Calculated properties

* (10$\bar{1}$0)-oriented β-Si$_{3}$N$_{4}$ with surface concentrations of 4.5 × 10¹⁴ NH$_{2}$/cm² and 4.5 × 10¹⁴ NH/cm², C atom (bonded to 2 H, C and Zn; one of 2 alike) of intact adsorbed ZnEt2, areal coverage of 0.76 per square nanometer: PBEsol ΔSCF on r²SCAN+rVV10 geometries (remark: its lab check passed, but had no case like this) C 1s core-level binding energy (CLBE, from the surface's pre-adsorption vacuum level, aligned to one measured peak) 287.78 eV
* diamond(100)-(2×1), with one H on each dimer atom, surface C atom (bonded to 3 C, and to O of the adsorbate; level with the adsorbate-free surface's top heavy atom) beside reacted atomic O (turned into OH (with H from the slab, on C)), areal coverage of 0.99 per square nanometer: PBEsol ΔSCF on r²SCAN+rVV10 geometries (remark: other products may be lower) C 1s core-level binding energy (CLBE, from the surface's pre-adsorption vacuum level, aligned to one measured peak) 290.01 eV, C 1s CLS relative to the substrate component 1.53 eV
* bare Cu(111), C atom (bonded to 3 H and Si; one of 3 alike) of intact adsorbed trimethyl(pyrrolidino)silane, coverage 0.67 per nm²: r²SCAN ΔSCF on r²SCAN+rVV10 geometries (remark: its lab check passed, but had no case like this) C 1s core-level binding energy relative to E$_{F}$ (calibrated against one experimental peak) 283.95 eV
* bare TiSi$_{2}$ (001) substrate (C54 phase), C atom (bonded to 3 H and N; C-N 1.43 Å) of intact adsorbed W(NtBu)2(NMe2)2, areal coverage of 0.64 per square nanometer: PBEsol ΔSCF on r²SCAN+rVV10 geometries (remark: its lab check passed, but had no case like this; the thin slab distorts; the surface is metastable, as it has a lower form; partly dissociated, with a bond stretched by over 18%; a bond of the surface opens) C 1s core-level binding energy relative to E$_{F}$ (calibrated against one experimental peak) 285.53 eV
* hydroxylated (0001) surface of α-Al$_{2}$O$_{3}$ with a bridging OH density of 15.3 nm⁻², C atom (in a molecule with no bond to the surface; bonded to N and 2 C; C-N 1.36 Å, C-C 1.40 to 1.41 Å) of intact adsorbed benzotriazole, areal coverage of 0.73 per square nanometer: HSE06 ΔSCF on r²SCAN+rVV10 geometries (remark: its lab check passed, but had no case like this) C 1s core-level binding energy (CLBE, from the surface's pre-adsorption vacuum level, aligned to one measured peak) 290.54 eV
* hydroxylated m-HfO$_{2}$($\bar{1}$11) with terminal and bridging OH coverages of 2.3 and 2.3 nm⁻², C atom (in C4H10Ga; bonded to 3 H and C; 2.0 Å above the adsorbate-free surface's top heavy atom) of the adsorbed product of the step O-H* + GaEt3 → O-GaEt2* + C2H6, areal coverage of 0.76 per square nanometer: PBEsol ΔSCF on r²SCAN+rVV10 geometries (remark: its lab check passed, but had no case like this; the product may have lower forms) C 1s core-level binding energy (CLBE, from the surface's pre-adsorption vacuum level, aligned to one measured peak) 289.51 eV
* bare (010) face of beta-Ga$_{2}$O$_{3}$, C atom (bonded to 2 H, O and C) of intact adsorbed EtOH, areal coverage of 0.73 per square nanometer: r²SCAN ΔSCF on r²SCAN+rVV10 geometries (remark: its lab check passed, but had no case like this; the surface is metastable, as it has a lower form) C 1s core-level binding energy (CLBE, from the surface's pre-adsorption vacuum level, aligned to one measured peak) 292.63 eV
* pristine aluminum (111) substrate, C atom (in C5H5Ru; bonded to H, 2 C and Ru; one of 5 alike) of the adsorbed product of the step RuCp2 → Ru(C5H5)* + C5H5*, areal coverage of 0.91 per square nanometer: r²SCAN ΔSCF on r²SCAN+rVV10 geometries (remark: its lab check passed, but had no case like this; the product may have lower forms) C 1s core-level binding energy relative to E$_{F}$ (calibrated against one experimental peak) 284.69 eV
* pristine rhodium (111) substrate, C atom (in C8H13Pt; bonded to 3 H and C) of the adsorbed product of the step Pt(MeCp)Me3 → Pt(MeCp)Me2* + Me*, areal coverage of 1.01 per square nanometer: r²SCAN ΔSCF on r²SCAN+rVV10 geometries (remark: its lab check passed, but had no case like this; the product may have lower forms) C 1s core-level binding energy relative to E$_{F}$ (calibrated against one experimental peak) 284.54 eV
* pristine rutile SnO$_{2}$(110), C atom (in CHO2; bonded to H and 2 O) of reacted HCOOH (split into CHO2 (on Sn) and H (on O)), areal coverage of 0.78 per square nanometer: HSE06 ΔSCF on r²SCAN+rVV10 geometries (remark: its lab check passed, but had no case like this; other products may be lower; less sure, as electrons probably drifted into a level that the hole pulls down) C 1s core-level binding energy (CLBE, from the surface's pre-adsorption vacuum level, aligned to one measured peak) 295.69 eV
* OH-terminated α-cristobalite SiO$_{2}$(101) bearing 4.9 single Si–OH groups per square nanometer, C atom (in C8H23OSb2Si2; bonded to 3 H and C) of the adsorbed product of the step O-Sb(OEt)2* + Sb(SiMe3)3 → O-Sb(OEt)(Sb(SiMe3)2)* + SiMe3(OEt) (earlier: Sb(OEt)3 binds at O-H and loses OEt as EtOH), areal coverage of 0.61 per square nanometer: PBEsol ΔSCF on r²SCAN+rVV10 geometries (remark: its lab check passed, but had no case like this; the product may have lower forms; less sure, as electrons probably drifted into a level that the hole pulls down) C 1s core-level binding energy (CLBE, from the surface's pre-adsorption vacuum level, aligned to one measured peak) 290.28 eV
* pristine tungsten (110) substrate, C atom (in C6H14N; bonded to H, N and 2 C; one of 2 alike) of the adsorbed product of the step SiH3(NiPr2) → SiH3* + NiPr2*, areal coverage of 0.88 per square nanometer: PBEsol ΔSCF on r²SCAN+rVV10 geometries (remark: its lab check passed, but had no case like this; the product may have lower forms) C 1s core-level binding energy relative to E$_{F}$ (calibrated against one experimental peak) 285.56 eV